DD-PBE0 on HSE06 geometries gives the Zn–B complex (Zn(Ga)–B(Ga)) in wurtzite GaN in P6₃mc (charge 0, spin 1/2, about C1 symmetry, nucleus: Ga with 4 N at 1.94 to 1.96 Å, 3.5 Å from the atom with the most spin) (remark: the isotropic part lacks core polarization) an A_iso(⁶⁹Ga) of -10.5 MHz and a ⁶⁹Ga anisotropic hyperfine parameter b (A∥ = a + 2b) of 0.48 MHz.